Simulation summary

1. zinc-blende GaP (F-43m), Si on Ga's site next to a vacancy of Ga, charge -2, atom: P with 1 Si at 2.22 Å and 2 Ga at 2.36 Å, 2.2 Å from the defect: r2SCAN ΔSCF (remark: such values missed their lab check, which had only other elements; one k-point can split like atoms by about 0.3 eV) ΔBE(P 2p) vs. defect-free bulk -0.88 eV, P 2p initial-state CLS vs. defect-free bulk -0.94 eV, screening contribution to the P 2p binding-energy shift with respect to the pristine crystal 0.06 eV